compound, system, method, remark, initial-state O 1s binding-energy shift (relative to its element's mean in the defect-free film) [eV], initial-state O 1s binding-energy shift (relative to the same atom without the defect) [eV]
low-density amorphous structure of InGaZnO4 at 4.75 grams per cubic centimetre, "O atom (bonded to 1 In and 3 Ga; to 1 In and 2 Ga without the defect; 2.81 Å from the defect) at an O vacancy holding one H (charge -1; as H on metal; the missing O was bonded to 2 In, 1 Ga and 1 Zn; nearest metals Zn at 2.1 Å, Ga at 2.2 Å, In at 2.6 Å, Ga at 3.2 Å and In at 3.2 Å)", r2SCAN, "not checked against measurements; a learned potential made the glass; it may ionize in a larger cell; metals trap two of the electrons, and in HSE06 such forms are almost never as stable as charge +1; includes a lasting rearrangement of the glass; without the cell's charged background, about 0.2 eV higher per unit of positive charge; with the core hole its sign may differ", -0.13, -0.19
amorphous oxide with a metal composition of In:Ga:Zn = 3:1:1, "O atom (bonded to 2 Ga and 1 Zn; 3.70 Å from the defect) at interstitial H (charge -1; as a hydroxyl; nearest metals Ga at 2.5 Å, In at 2.7 Å, In at 3.0 Å, In at 3.0 Å and In at 3.3 Å)", r2SCAN, "not checked against measurements; a learned potential made the glass; it may ionize in a larger cell; metals trap two of the electrons, and in HSE06 such forms are almost never as stable as charge +1; includes a lasting rearrangement of the glass; without the cell's charged background, about 0.2 eV higher per unit of positive charge; with the core hole its sign may differ", 0.03, -0.01
amorphous In-Zn-O with In:Zn = 1:3, "O atom (neighbours Zn at 1.95 Å (which has 3 O), Zn at 1.98 Å (4 O), In at 2.09 Å (5 O), In at 2.13 Å (6 O); 2.78 Å from the defect) at an O vacancy (charge 0; the missing O was bonded to 2 In and 2 Zn; nearest metals Zn at 1.6 Å, In at 2.0 Å, Zn at 2.2 Å, In at 2.6 Å and Zn at 2.7 Å)", r2SCAN, not checked against measurements; a learned potential made the glass; it may ionize in a larger cell; with the core hole its sign may differ, -0.40, 0.20
amorphous oxide with a metal composition of In:Ga:Zn = 3:1:2, "O atom (bonded to 3 In; 2.75 Å from the defect) at interstitial H (charge -1; as H on metal; nearest metals In at 1.8 Å, Zn at 1.8 Å, In at 2.8 Å, Zn at 2.8 Å and Zn at 3.0 Å)", r2SCAN, "not checked against measurements; a learned potential made the glass; usually not the lowest form at this charge; includes a lasting rearrangement of the glass; without the cell's charged background, about 0.2 eV higher per unit of positive charge; with the core hole its sign may differ", -0.44, 0.02
amorphous Ga-Zn-O with Ga:Zn = 1:2, "O atom (bonded to 1 Ga and 3 Zn; 2.79 Å from the defect) at interstitial H (charge -1; as H on metal; nearest metals Zn at 1.6 Å, Zn at 1.8 Å, Ga at 2.8 Å, Ga at 2.9 Å and Ga at 3.1 Å)", r2SCAN, "not checked against measurements; a learned potential made the glass; usually not the lowest form at this charge; without the cell's charged background, about 0.2 eV higher per unit of positive charge; with the core hole its sign may differ", 0.17, -0.32
amorphous oxide with a metal composition of In:Ga:Zn = 4:1:1, "O atom (bonded to 3 In and 1 Zn; 2.50 Å from the defect) at an O vacancy (charge 0; the missing O was bonded to 3 In and 1 Zn; nearest metals Zn at 1.9 Å, In at 2.0 Å, In at 2.1 Å, In at 2.3 Å and In at 3.7 Å)", r2SCAN, not checked against measurements; a learned potential made the glass; it may ionize in a larger cell; with the core hole its sign may differ, 0.22, 0.38
amorphous In-Zn-O with In:Zn = 1:1, "O atom (bonded to 3 In and 1 Zn; to 2 In and 1 Zn without the defect; 2.98 Å from the defect) at interstitial H (charge -1; as a hydroxyl; nearest metals In at 2.7 Å, In at 2.7 Å, In at 2.9 Å, In at 3.1 Å and Zn at 3.1 Å)", r2SCAN, "not checked against measurements; a learned potential made the glass; it may ionize in a larger cell; metals trap two of the electrons, and in HSE06 such forms are almost never as stable as charge +1; includes a lasting rearrangement of the glass; without the cell's charged background, about 0.2 eV higher per unit of positive charge; with the core hole its sign may differ", -0.02, -0.09
amorphous oxide with a metal composition of In:Ga:Zn = 1:3:6, "O atom (bonded to 1 In, 1 Ga and 1 Zn; 3.02 Å from the defect) at an O vacancy holding one H (charge +1; as H on metal; the missing O was bonded to 1 Ga and 3 Zn; nearest metals Zn at 1.8 Å, Zn at 1.9 Å, Zn at 2.3 Å, Ga at 2.8 Å and Zn at 3.3 Å)", r2SCAN, "not checked against measurements; a learned potential made the glass; without the cell's charged background, about 0.2 eV higher per unit of positive charge; with the core hole its sign may differ", -0.50, -0.05
amorphous In-Ga-Zn oxide (In:Ga:Zn = 3:2:1), "O atom (bonded to 2 In and 1 Zn; 2.72 Å from the defect) at an O vacancy (charge +2; the missing O was bonded to 3 In and 1 Ga; nearest metals Ga at 2.1 Å, In at 2.3 Å, In at 2.4 Å, In at 2.8 Å and Zn at 2.9 Å)", r2SCAN, "not checked against measurements; a learned potential made the glass; includes a lasting rearrangement of the glass; without the cell's charged background, about 0.2 eV higher per unit of positive charge; with the core hole its sign may differ", -0.24, 0.05
amorphous oxide with a metal composition of In:Ga:Zn = 1:1:4, "O atom (bonded to 1 Ga and 3 Zn; 3.97 Å from the defect) at an O vacancy holding one H (charge +1; as H on metal; the missing O was bonded to 4 Zn; nearest metals Zn at 1.9 Å, Zn at 2.1 Å, Zn at 2.4 Å, Zn at 2.8 Å and Zn at 2.9 Å)", r2SCAN, "not checked against measurements; a learned potential made the glass; without the cell's charged background, about 0.2 eV higher per unit of positive charge; with the core hole its sign may differ", 0.67, 0.02
amorphous In-Ga-O with In:Ga = 1:5, "O atom (bonded to 3 Ga; 3.99 Å from the defect) at an O vacancy holding one H (charge -1; as H on metal; the missing O was bonded to 3 Ga; nearest metals Ga at 1.8 Å, Ga at 1.9 Å, Ga at 2.2 Å, Ga at 3.3 Å and Ga at 3.9 Å)", r2SCAN, "not checked against measurements; a learned potential made the glass; metals trap two of the electrons, and in HSE06 such forms are almost never as stable as charge +1; without the cell's charged background, about 0.2 eV higher per unit of positive charge; with the core hole its sign may differ", 0.45, 0.39
amorphous In-Zn-O with In:Zn = 5:1, "O atom (bonded to 4 In; 3.04 Å from the defect) at an O vacancy holding one H (charge +1; as H on metal; the missing O was bonded to 3 In; nearest metals In at 2.1 Å, In at 2.3 Å, In at 2.5 Å, In at 3.1 Å and In at 3.2 Å)", r2SCAN, "not checked against measurements; a learned potential made the glass; without the cell's charged background, about 0.2 eV higher per unit of positive charge; with the core hole its sign may differ", 0.42, 0.02